Calculated properties

Within r2SCAN+rVV10, the reaction Ge-Se + NH3 → Ge-NH2 + H-Se of one molecule with one Ge-Se bond in amorphous phase of GeSe (one bond selected for low E_product, r = 2.51 Å, θ(Ge–Se–Ge) = 101°, nearest neighbors of attacked Ge: 3 Se, of leaving Se: 2 Ge) (remark: not checked against measurements; a learned potential made the glass) is found to have an energy of the pre-reaction complex relative to the gas-phase molecule and the bare glass of 0.15 eV.